First-principles data

Formula; Symmetry; System; Method; Remark; Result
tetragonal In₃Zr; I4/mmm; V(In) (q = 0), Wyckoff position 4c at (0, 0.5, 0), In-rich limit; DFT-r2SCAN; -; "formation energy without structural relaxation 1.20 eV; variation of the total magnetic moment 0.0 Bohr magnetons"
monoclinic C₈H₁₆FeN₄Na₂O₄S₂(100) slab; P2₁/c; terminated by H₀.₅O₀.₅ (out of HON), with 0.5 H (out of 2 H), a half-occupied layer of Na, 1.5 H (out of 2 H), H₀.₅O₀.₅N (out of HON) and H beneath, from the bulk band edges; r²SCAN+rVV10; -; CBM depth below vacuum 1.86 eV
trigonal Al₂Ti₆N; P3̄m1; -; DFT-r2SCAN; -; "closest Ti–N contact distance 2.07 angstrom; closest Ti–Al contact distance 2.87 angstrom"
tetragonal Pt₅MgGe(001) slab; P4/mmm; terminated by a half-occupied layer of Ge, with 2 Pt beneath; DFT-r2SCAN; -; outward shift δz of outer Ge atoms with respect to mid-slab -0.31 angstrom
monoclinic NbTi₂C₂(101) slab; C2/c; NbTi2C2-terminated, with NbTi2C2 beneath; DFT-r2SCAN; -; mean of the two principal surface stresses (tension positive) 1.8 N/m
rhombohedral Al₁₀ZnO₁₆; R3m; N(O), Wyckoff position 9b at (0.15, 0.85, 0.27), most favourable chemical potential limit for the defect; r²SCAN with HSE06 band edges; further charges may be stable; formation energy (EF = Eg/2) 1.54 eV
Bi2Si2O7; C2/m; F on O's site, site 8j at 0.25 0.15 0.25; r²SCAN with HSE06 band edges; further charges may be stable; emission FWHM at 300 K for hole capture in charge state 0 0.75 eV
monoclinic Cd₂Cu₂Ba₂S₅; C2/m; N(S), on the 4i (0.13, 0, 0.44) site; r²SCAN with HSE06 band edges; -; "transition level ε(1+/0) measured from the VBM 0.31 eV; transition level ε(1+/0) measured down from the CBM 1.88 eV; transition level ε(0/1-) measured from the VBM 0.69 eV; transition level ε(0/1-) measured down from the CBM 1.50 eV"
orthorhombic BeGeN₂; Pna2₁; V(N), 4a position, fractional coordinates 0.07, 0.12, 0.37, equilibrated with the crystal's decomposition phases; r²SCAN with HSE06 band edges; further charges may be stable; formation energy (EF = Eg/2) 2.24 eV
tetragonal Ni₂EuGe₂; I4/mmm; -; DFT-r2SCAN; -; formation enthalpy -0.60 eV per atom
monoclinic sodium carbonate(110) slab; -; terminated by a half-occupied layer of Na, with O beneath, from the bulk band edges; DFT-HSE06; -; CBM depth below vacuum -0.67 eV
cubic VTl₃Se₄; I4̄3m; F(Se); r²SCAN+rVV10 with HSE06 band edges; -; "transition level ε(1+/0) measured from the VBM 1.47 eV; transition level ε(1+/0) measured down from the CBM 0.83 eV; transition level ε(0/1-) measured from the VBM 1.58 eV; transition level ε(0/1-) measured down from the CBM 0.72 eV"